free-standing (0001) film of 6 cation layers cut from layered hexagonal (P63/mmc) AlN, indices in the a, b, c = 3.3, 3.3, 4.1 Å setting, adsorbate-free / one-shot HSE06 on r2SCAN+rVV10 orbitals and geometries (remark: not checked against measurements; the k-mesh can miss a band edge) / electron affinity (from the bulk band edge, mean of both faces): 0.84 eV
free-standing (-101) slab of monoclinic (P21/c) ZrO2 with 7 cation layers, clean slab / one-shot HSE06 on r2SCAN+rVV10 orbitals and geometries (remark: not checked against measurements; the k-mesh can miss a band edge) / electron affinity (from the bulk band edge, mean of both faces): 2.10 eV
freestanding anatase-phase (I41/amd) TiO2 nanosheet with (101) faces and 6 cation layers, clean slab / one-shot HSE06 on r2SCAN+rVV10 orbitals and geometries (remark: not checked against measurements; one-shot gaps come out too wide in this compound; the k-mesh can miss a band edge) / electron affinity (from the bulk band edge, mean of both faces): 4.38 eV
free-standing (100) slab of tetragonal (P42/nmc) HfO2 with 8 cation layers, indexing cell: 3.6 × 3.6 × 5.2 Å, surface substitution: O → 2 Cl, count on each face: 1 per 37 Å² cell / one-shot HSE06 on r2SCAN+rVV10 orbitals and geometries (remark: not checked against measurements; it may have no barrier to the lower form; only metastable; the k-mesh can miss a band edge) / electron affinity (from the bulk band edge, mean of both faces): 3.54 eV
substrate-free film of 10 cation layers cut parallel to (11-20) from a wurtzite-type ZnO crystal (P63mc), NH substituted for O on both faces, 1 per face per 29 Å² cell / one-shot HSE06 on r2SCAN+rVV10 orbitals and geometries (remark: not checked against measurements; sensitive to the arrangement of H; the k-mesh can miss a band edge) / electron affinity (from the bulk band edge, mean of both faces): 3.89 eV
free-standing (010) slab of polar orthorhombic (Pca21) Hf0.5Zr0.5O2 with 6 cation layers, polar axis c, Hf and Zr in alternate planes, with 1 × (3 O replaced by 2 N) on each face per 27 Å² cell / r2SCAN+rVV10 (remark: not checked against measurements; the k-mesh can miss a band edge) / electron affinity (from the bulk band edge, face with the higher vacuum level): 2.84 eV / electron affinity (from the bulk band edge, face with the lower vacuum level): 1.46 eV